We ran HSE06 on Fr₂Se (space group Fm3̄m) and found that its formation energy per atom is -1.07 eV per atom.

We ran PET-OMat-S+D3(BJ) (machine-learned potential) on tetragonal H₄NBr and found that its formation energy per atom is -0.70 eV per atom. Measurements on H4NBr (solid, Pm-3m) find a formation enthalpy of -271 kJ/mol, or -0.468 eV/atom (298 K).

When Co3Cu3Ni2 (space group P2/m) is calculated with PBEsol, the formation energy per atom is 0.11 eV per atom.

We ran r2SCAN on AlWTi₂ (space group P4/mmm) and found that its formation energy per atom is -0.30 eV per atom.

When AgCu9 (space group P4/mmm) is calculated with LDA (remark: doubtful: it includes the strain energy of another functional's geometry), the formation energy per atom is 0.07 eV per atom.

When AgPd₂Sc₂ (space group P4/mbm) is calculated with PBEsol, the formation energy per atom is -0.69 eV per atom.

We ran SCAN on Al₂Ta₃C (space group P4₁32) (remark: doubtful: it includes the strain energy of another functional's geometry) and found that its formation energy per atom is -0.48 eV per atom.

We ran rev-vdW-DF2 on NiIrSe₄ (space group C2/m) (remark: doubtful: it includes the strain energy of another functional's geometry) and found that its formation energy per atom is -0.28 eV per atom.

When Mn₆Cr₂ZrHf₃ (space group R3m) is calculated with PBEsol, the formation energy per atom is -0.24 eV per atom.

We ran rVV10 on Sb6STe8 (space group Cm) and found that its formation energy per atom is -0.13 eV per atom.

We ran PBEsol on Sn₄Ge₁₀SiC (space group P1) and found that its formation energy per atom is 0.17 eV per atom.

When ZnSnCdO₃ (space group P2₁/m) is calculated with SevenNet-l3i5 (machine-learned potential), the formation energy per atom is -1.14 eV per atom.

We ran HSE06 on cesium strontium bromide (CsSrBr₃) (space group R3c) (remark: doubtful: it includes the strain energy of another functional's geometry) and found that its formation energy per atom is -2.23 eV per atom.

We ran HSE06 on Mo₄WNb (space group Cmm2) (remark: doubtful: it includes the strain energy of another functional's geometry) and found that its formation energy per atom is -0.04 eV per atom.

When CuIrHfSc (space group F4̄3m) is calculated with r2SCAN+D3(BJ), the formation energy per atom is -0.69 eV per atom.

We ran revTPSS on ZnCu₂Sc₃ (space group P4/mmm) (remark: doubtful: it includes the strain energy of another functional's geometry) and found that its formation energy per atom is -0.27 eV per atom.